Simulation summary

| Compound | Case | Functional | Distance from N to Mg (the 4 nearest Mg) [Å] | Distance from N to Mg (the 5th to 6th nearest Mg) [Å] |
|---|---|---|---|---|
| magnesium monoxide (MgO) | O-site N (N_O), uncharged, spin magnetic moment 1 μ_B | DFT (PBEsol) | 2.12 | 2.13 |